monoclinic HfO2 (P21/c), Br on O's site, on the O site with 3 Hf neighbours at a mean 2.08 Å, net spin 0 μB at charge +3 and 1 μB at charge +2 by HISS (remark: it has rearranged away from the named sites; one charge is never the lowest (negative U)) -> mass-weighted displacement ΔQ between the charge states (+3/+2) 7.32 amu^½ Å, largest displacement of an atom between the charge states (+3/+2) 0.59 Å